formula  case  method  remark  mass-weighted displacement ΔQ between the charge states (+1/-1) [amu^½ Å]
interstitial H near the interface of orthorhombic HfO2(100) on amorphous SiO2  0.9 Å into the amorphous SiO2 from interface 1, bonded to 1 O at charge +1, bonded to 1 Si at charge -1  HSE  one site in one model; this method missed its lab check; includes rebonding  9.8